Calculated properties

Compound & Space group & System & observed & Theory & Remark & Formation energy per atom [eV atom⁻¹] \\
\hline
Mo2 Re1 S6 & - & 2D form & - & DFT (PBEsol) & - & -0.7 \\
Pb4S2SeTe & Pm & - & - & DFT (r2SCAN) & doubtful: it includes the strain energy of another functional's geometry & -0.6 \\
InO$_{4}$SrV & #107 & - & - & DFT (r2SCAN) & - & -2.3 \\
Se$_{6}$Sn$_{2}$Ti & #164 & - & - & MACE-MPA-0 (machine-learned potential) & doubtful: it includes the strain energy of another functional's geometry & -0.5 \\
BiLiS$_{3}$ & #167 & - & - & DFT (PBE) & - & -0.1 \\
Cu3Sc2AlO6 & C2/m & - & - & DFT-LDA & - & -2.6 \\
S$_{2}$Se$_{2}$TaW & #187 & - & - & PBE+D3(BJ) & - & -0.9 \\
Al$_{5}$As$_{3}$P$_{2}$ & #160 & - & - & PET-OMat-S (machine-learned potential) & - & -0.5 \\
HfMoN$_{4}$Ti$_{2}$ & #156 & - & - & vdW-DF-cx & - & -1.7 \\
WSeTe & P3m1 & - & - & DFT (r2SCAN) & doubtful: it includes the strain energy of another functional's geometry & -0.3 \\
GaIn$_{2}$N$_{6}$Sc$_{3}$ & #8 & - & - & PET-MAD-S 1.6 (machine-learned potential) & - & -1.1 \\
FeNiSn$_{2}$ & #191 & - & - & DFT (PBEsol) & - & -0.2 \\
Hg3Zn2Se2Te3 & R3m & - & - & DFT (PBE) & - & -0.3 \\
O$_{4}$SiZr & #115 & - & O4SiZr (tetragonal, I41/amd): formation enthalpy -486.4 kcal/mol (298 K) & DFT (PBE) & - & -2.6 \\
Cu$_{2}$NiPt & #160 & - & - & DFT (PBEsol) & - & 0.0 \\
BCPt$_{4}$ & #139 & - & - & TPSS & doubtful: it includes the strain energy of another functional's geometry & 0.5 \\
In2GaAlO6 & R3 & - & - & DFT (PBE) & - & -1.9 \\
Ni$_{4}$S$_{5}$Sb$_{3}$ & #146 & - & - & SCAN & doubtful: it includes the strain energy of another functional's geometry & -0.3 \\
LiAgTaNbO6 & C2 & - & - & optB88-vdW & - & -2.5 \\
LaLuAl2O6 & P-3m1 & - & - & DFT (PBE) & - & -3.1 \\
As$_{2}$GeS$_{2}$Te$_{2}$ & #8 & - & - & DFT (r2SCAN) & - & 0.0 \\
SnMoSe4 & P2/m & - & - & DFT (r2SCAN) & doubtful: it includes the strain energy of another functional's geometry & -0.4 \\
AlLuO$_{3}$ & #161 & - & - & DFT (PBE) & - & -3.3 \\
Au$_{2}$Br$_{3}$Cs & #63 & - & - & DFT (PBEsol) & doubtful: it includes the strain energy of another functional's geometry & -0.7 \\